r2SCAN+rVV10 predicts that a surface Co atom (bonded to 7 Si, and to In of the adsorbate; 0.5 Å below the adsorbate-free surface's top heavy atom) beside intact adsorbed InCl3 on CoSi2(111) (bare, Si-Co-Si termination) (adsorption density 0.91 nm⁻²) (remark: at best metastable, as a reacted form is lower) has a shortest bond length Co-Si of 2.29 Å, a longest bond length Co-Si of 2.37 Å and a bond length Co-In (to the adsorbate) of 2.51 Å.